Simulation summary

When Sc$_{2}$SbAs (R-3m) is calculated with MACE-MPA-0 (machine-learned potential), the G$_{Hill}$ is 44.13 GPa, the Young's modulus (Voigt–Reuss–Hill average) is 110.1 GPa, the elastic tensor component C$_{11}$ is 123.6 GPa, the elastic tensor component C$_{12}$ is 36.86 GPa, the elastic tensor component C$_{13}$ is 53.57 GPa and the elastic tensor component C$_{33}$ is 119.0 GPa. We ran HSE06 on CaNiO (P42/mmc) and found that its G$_{Hill}$ is 52.36 GPa, its Young's modulus (Voigt–Reuss–Hill average) is 133.8 GPa, its elastic tensor component C$_{11}$ is 284.9 GPa, its elastic tensor component C$_{12}$ is 48.87 GPa, its elastic tensor component C$_{13}$ is 37.86 GPa and its elastic tensor component C$_{33}$ is 138.0 GPa. When Ti$_{4}$CdSb (P-6m2) is calculated with SevenNet-l3i5 (machine-learned potential), the G$_{Hill}$ is 27.53 GPa, the Young's modulus (Voigt–Reuss–Hill average) is 76.75 GPa, the elastic tensor component C$_{11}$ is 168.9 GPa, the elastic tensor component C$_{12}$ is 127.9 GPa, the elastic tensor component C$_{13}$ is 62.52 GPa and the elastic tensor component C$_{33}$ is 243.0 GPa. When Mn$_{4}$NiGa$_{5}$ (P4/mmm) is calculated with PET-OMat-S (machine-learned potential), the G$_{Hill}$ is 61.09 GPa, the Young's modulus (Voigt–Reuss–Hill average) is 153.2 GPa, the elastic tensor component C$_{11}$ is 200.5 GPa, the elastic tensor component C$_{12}$ is 30.41 GPa, the elastic tensor component C$_{13}$ is 81.04 GPa and the elastic tensor component C$_{33}$ is 148.4 GPa. We ran PBEsol on UPdCu4 (F-43m) and found that its G$_{Hill}$ is 72.99 GPa, its Young's modulus (Voigt–Reuss–Hill average) is 192.0 GPa, its elastic tensor component C$_{11}$ is 265.2 GPa, its elastic tensor component C$_{12}$ is 127.1 GPa and its elastic tensor component C$_{44}$ is 75.72 GPa. When Y$_{2}$MnNi$_{4}$As$_{3}$ (P-4m2) is calculated with MACE-MPA-0 (machine-learned potential), the G$_{Hill}$ is 46.60 GPa, the Young's modulus (Voigt–Reuss–Hill average) is 123.3 GPa, the elastic tensor component C$_{11}$ is 187.9 GPa, the elastic tensor component C$_{12}$ is 61.15 GPa, the elastic tensor component C$_{13}$ is 97.90 GPa and the elastic tensor component C$_{33}$ is 157.1 GPa. When IrMn$_{7}$ (Fm-3m) is calculated with MACE-MPA-0 (machine-learned potential), the G$_{Hill}$ is 83.86 GPa, the Young's modulus (Voigt–Reuss–Hill average) is 210.8 GPa, the elastic tensor component C$_{11}$ is 207.7 GPa, the elastic tensor component C$_{12}$ is 112.6 GPa, the elastic tensor component C$_{44}$ is 122.6 GPa and the Voigt-Reuss-Hill Poisson ratio ν$_{VRH}$ is 0.257. We ran r2SCAN on NpN (Fm-3m) (remark: doubtful) and found that its G$_{Hill}$ is 49.58 GPa, its Young's modulus (Voigt–Reuss–Hill average) is 135.9 GPa, its elastic tensor component C$_{11}$ is 314.9 GPa, its elastic tensor component C$_{12}$ is 106.0 GPa, its elastic tensor component C$_{44}$ is 28.55 GPa and its Voigt-Reuss-Hill Poisson ratio ν$_{VRH}$ is 0.371. When Pt$_{3}$Pd$_{4}$Sn (C2/m) is calculated with PET-OMat-S (machine-learned potential), the G$_{Hill}$ is 41.20 GPa, the Young's modulus (Voigt–Reuss–Hill average) is 115.0 GPa, the Voigt-Reuss-Hill Poisson ratio ν$_{VRH}$ is 0.395, the longitudinal wave velocity of the polycrystalline aggregate is 4.022 km s⁻¹, the polycrystalline shear wave velocity is 1.674 km s⁻¹ and the elastic Debye temperature θ$_{D}$ is 224.0 K. When MoCo$_{5}$Si$_{4}$ (P4/mmm) is calculated with MACE-MPA-0 (machine-learned potential), the G$_{Hill}$ is 97.58 GPa, the Young's modulus (Voigt–Reuss–Hill average) is 259.2 GPa, the elastic tensor component C$_{11}$ is 319.6 GPa, the elastic tensor component C$_{12}$ is 197.2 GPa, the elastic tensor component C$_{13}$ is 217.9 GPa and the elastic tensor component C$_{33}$ is 372.4 GPa. We ran PBEsol on KBaBi (P-62m) and found that its G$_{Hill}$ is 12.49 GPa, its Young's modulus (Voigt–Reuss–Hill average) is 31.48 GPa, its elastic tensor component C$_{11}$ is 36.28 GPa, its elastic tensor component C$_{12}$ is 14.30 GPa and its elastic tensor component C$_{13}$ is 13.61 GPa. When Hg$_{8}$SSe$_{7}$ (P3m1) is calculated with Stillinger-Weber (force field), the G$_{Hill}$ is 19.41 GPa, the Young's modulus (Voigt–Reuss–Hill average) is 51.94 GPa, the elastic tensor component C$_{11}$ is 80.94 GPa, the elastic tensor component C$_{12}$ is 41.87 GPa, the elastic tensor component C$_{13}$ is 37.76 GPa and the elastic tensor component C$_{33}$ is 84.66 GPa. When Gd3Pb7 (Cmmm) (on the lattice of Gd3Sn7) is calculated with MACE-MPA-0 (machine-learned potential), the G$_{Hill}$ is 32.24 GPa, the Young's modulus (Voigt–Reuss–Hill average) is 84.47 GPa, the Voigt-Reuss-Hill Poisson ratio ν$_{VRH}$ is 0.310, the longitudinal wave velocity of the polycrystalline aggregate is 3.126 km s⁻¹, the polycrystalline shear wave velocity is 1.640 km s⁻¹ and the elastic Debye temperature θ$_{D}$ is 182.9 K. When BiSF (Pnma) is calculated with PET-MAD-S 1.6+D3(BJ) (machine-learned potential), the G$_{Hill}$ is 33.20 GPa, the Young's modulus (Voigt–Reuss–Hill average) is 79.22 GPa, the Voigt-Reuss-Hill Poisson ratio ν$_{VRH}$ is 0.193, the longitudinal wave velocity of the polycrystalline aggregate is 3.370 km s⁻¹, the polycrystalline shear wave velocity is 2.078 km s⁻¹ and the elastic Debye temperature θ$_{D}$ is 257.0 K. We ran PET-OMat-S (machine-learned potential) on Mn$_{2}$Mo$_{3}$Pt$_{2}$Ni$_{3}$ (P4/mmm) (fixed Mn$_{2}$Fe$_{3}$Pt$_{2}$Ni$_{3}$ cell) and found that its G$_{Hill}$ is 116.3 GPa, its Young's modulus (Voigt–Reuss–Hill average) is 299.3 GPa, its elastic tensor component C$_{11}$ is 367.9 GPa, its elastic tensor component C$_{12}$ is 149.4 GPa, its elastic tensor component C$_{13}$ is 187.5 GPa and its elastic tensor component C$_{33}$ is 325.4 GPa. We ran PET-OMat-S (machine-learned potential) on Zn$_{6}$S$_{5}$Te (R3) and found that its G$_{Hill}$ is 29.29 GPa, its Young's modulus (Voigt–Reuss–Hill average) is 76.01 GPa, its elastic tensor component C$_{11}$ is 104.6 GPa, its elastic tensor component C$_{12}$ is 47.69 GPa, its elastic tensor component C$_{13}$ is 34.10 GPa and its elastic tensor component C$_{33}$ is 122.9 GPa. When Rb2Sb2SSe3 (P1) is calculated with MACE-MPA-0 (machine-learned potential), the G$_{Hill}$ is 5.28 GPa, the Young's modulus (Voigt–Reuss–Hill average) is 13.75 GPa, the Voigt-Reuss-Hill Poisson ratio ν$_{VRH}$ is 0.303, the longitudinal wave velocity of the polycrystalline aggregate is 2.233 km s⁻¹, the polycrystalline shear wave velocity is 1.188 km s⁻¹ and the elastic Debye temperature θ$_{D}$ is 117.6 K. We ran PET-OMat-S (machine-learned potential) on Y2ScZn6Al6 (Fmmm) and found that its G$_{Hill}$ is 42.15 GPa, its Young's modulus (Voigt–Reuss–Hill average) is 107.6 GPa, its Voigt-Reuss-Hill Poisson ratio ν$_{VRH}$ is 0.276, its longitudinal wave velocity of the polycrystalline aggregate is 5.372 km s⁻¹, its polycrystalline shear wave velocity is 2.988 km s⁻¹ and its elastic Debye temperature θ$_{D}$ is 376.5 K. When Ta$_{4}$V$_{5}$ (I4/mmm) (fixed Ta$_{4}$Nb$_{5}$ cell) is calculated with PET-OMAD-S (machine-learned potential), the G$_{Hill}$ is 21.26 GPa, the Young's modulus (Voigt–Reuss–Hill average) is 59.85 GPa, the elastic tensor component C$_{11}$ is 159.0 GPa, the elastic tensor component C$_{12}$ is 83.62 GPa, the elastic tensor component C$_{13}$ is 83.13 GPa and the elastic tensor component C$_{33}$ is 156.5 GPa. When MgGaAlSe$_{3}$Te (P1) is calculated with PET-MAD-S 1.6 (machine-learned potential), the G$_{Hill}$ is 20.29 GPa, the Young's modulus (Voigt–Reuss–Hill average) is 51.06 GPa, the Voigt-Reuss-Hill Poisson ratio ν$_{VRH}$ is 0.258, the longitudinal wave velocity of the polycrystalline aggregate is 3.843 km s⁻¹, the polycrystalline shear wave velocity is 2.195 km s⁻¹ and the elastic Debye temperature θ$_{D}$ is 241.0 K. We ran CHGNet 0.3.0 (machine-learned potential) on anti-ReO3-type Na$_{3}$N and found that its G$_{Hill}$ is 6.58 GPa, its Young's modulus (Voigt–Reuss–Hill average) is 18.51 GPa, its elastic tensor component C$_{11}$ is 52.83 GPa, its elastic tensor component C$_{12}$ is 23.17 GPa, its elastic tensor component C$_{44}$ is 3.55 GPa and its Voigt-Reuss-Hill Poisson ratio ν$_{VRH}$ is 0.407. We ran PET-OMAD-S+D3(BJ) (machine-learned potential) on SbAsSe4 (P-1) and found that its G$_{Hill}$ is 11.36 GPa, its Young's modulus (Voigt–Reuss–Hill average) is 30.75 GPa and its Voigt-Reuss-Hill Poisson ratio ν$_{VRH}$ is 0.354. We ran LDA on BaMgPF (P4/nmm) and found that its G$_{Hill}$ is 36.01 GPa, its Young's modulus (Voigt–Reuss–Hill average) is 90.13 GPa, its elastic tensor component C$_{11}$ is 126.4 GPa, its elastic tensor component C$_{12}$ is 25.62 GPa and its elastic tensor component C$_{13}$ is 42.76 GPa. When SrCaFeGeO$_{6}$ (F-43m) is calculated with CHGNet 0.3.0 (machine-learned potential), the G$_{Hill}$ is 52.47 GPa, the Young's modulus (Voigt–Reuss–Hill average) is 140.5 GPa, the elastic tensor component C$_{11}$ is 203.2 GPa, the elastic tensor component C$_{12}$ is 117.0 GPa, the elastic tensor component C$_{44}$ is 59.83 GPa and the Voigt-Reuss-Hill Poisson ratio ν$_{VRH}$ is 0.339. When Al$_{3}$BAs$_{4}$ (Cm) (fixed Ga$_{3}$BAs$_{4}$ cell) is calculated with SevenNet-l3i5+D3(BJ) (machine-learned potential), the G$_{Hill}$ is 33.82 GPa, the Young's modulus (Voigt–Reuss–Hill average) is 87.34 GPa, the Voigt-Reuss-Hill Poisson ratio ν$_{VRH}$ is 0.291, the longitudinal wave velocity of the polycrystalline aggregate is 5.296 km s⁻¹, the polycrystalline shear wave velocity is 2.873 km s⁻¹ and the elastic Debye temperature θ$_{D}$ is 352.6 K. When ScNi3Si2 (P6/mmm) is calculated with MACE-MPA-0 (machine-learned potential), the G$_{Hill}$ is 94.45 GPa, the Young's modulus (Voigt–Reuss–Hill average) is 232.8 GPa, the elastic tensor component C$_{11}$ is 258.1 GPa, the elastic tensor component C$_{12}$ is 67.55 GPa, the elastic tensor component C$_{13}$ is 92.08 GPa and the elastic tensor component C$_{33}$ is 291.6 GPa. When IrHgS$_{4}$ (P2/m) is calculated with PET-MAD-S 1.6 (machine-learned potential), the G$_{Hill}$ is 31.55 GPa, the Young's modulus (Voigt–Reuss–Hill average) is 79.98 GPa, the Voigt-Reuss-Hill Poisson ratio ν$_{VRH}$ is 0.267, the longitudinal wave velocity of the polycrystalline aggregate is 3.694 km s⁻¹, the polycrystalline shear wave velocity is 2.082 km s⁻¹ and the elastic Debye temperature θ$_{D}$ is 254.8 K. When B$_{4}$BiAsSb$_{2}$ (Amm2) is calculated with MACE-MPA-0 (machine-learned potential), the G$_{Hill}$ is 47.29 GPa, the Young's modulus (Voigt–Reuss–Hill average) is 122.7 GPa, the Voigt-Reuss-Hill Poisson ratio ν$_{VRH}$ is 0.297, the longitudinal wave velocity of the polycrystalline aggregate is 4.964 km s⁻¹, the polycrystalline shear wave velocity is 2.668 km s⁻¹ and the elastic Debye temperature θ$_{D}$ is 339.5 K. We ran MACE-MPA-0 (machine-learned potential) on Co$_{4}$PdNi (Amm2) and found that its G$_{Hill}$ is 83.47 GPa, its Young's modulus (Voigt–Reuss–Hill average) is 218.4 GPa, its Voigt-Reuss-Hill Poisson ratio ν$_{VRH}$ is 0.308, its longitudinal wave velocity of the polycrystalline aggregate is 5.659 km s⁻¹, its polycrystalline shear wave velocity is 2.978 km s⁻¹ and its elastic Debye temperature θ$_{D}$ is 435.6 K. When La$_{2}$Pd$_{2}$Tl (P4/mbm) is calculated with MACE-MPA-0 (machine-learned potential), the G$_{Hill}$ is 26.20 GPa, the Young's modulus (Voigt–Reuss–Hill average) is 68.93 GPa, the elastic tensor component C$_{11}$ is 88.90 GPa, the elastic tensor component C$_{12}$ is 54.02 GPa, the elastic tensor component C$_{13}$ is 45.48 GPa and the elastic tensor component C$_{33}$ is 92.94 GPa. When Cr$_{8}$Ru (I4/mmm) is calculated with MACE-MPA-0 (machine-learned potential), the G$_{Hill}$ is 114.2 GPa, the Young's modulus (Voigt–Reuss–Hill average) is 287.6 GPa, the elastic tensor component C$_{11}$ is 376.1 GPa, the elastic tensor component C$_{12}$ is 113.5 GPa, the elastic tensor component C$_{13}$ is 105.9 GPa and the elastic tensor component C$_{33}$ is 391.1 GPa. When IrAuCd$_{2}$In$_{2}$ (P4/mmm) is calculated with MACE-MPA-0 (machine-learned potential), the G$_{Hill}$ is 14.37 GPa, the Young's modulus (Voigt–Reuss–Hill average) is 40.09 GPa, the elastic tensor component C$_{11}$ is 87.37 GPa, the elastic tensor component C$_{12}$ is 54.62 GPa, the elastic tensor component C$_{13}$ is 54.00 GPa and the elastic tensor component C$_{33}$ is 75.92 GPa.